Computed values

Task: estimate the RPBE//rev-vdW-DF2 result for the Ru(0001) surface reaction step RuCl4(s) + AlH2(s) → AlH2Cl(s) + RuCl3(s), with (s) denoting an adsorbed surface species (remark: further bonds break past the saddle).
Answer: Ea relative to separately adsorbed reactants 0.49 eV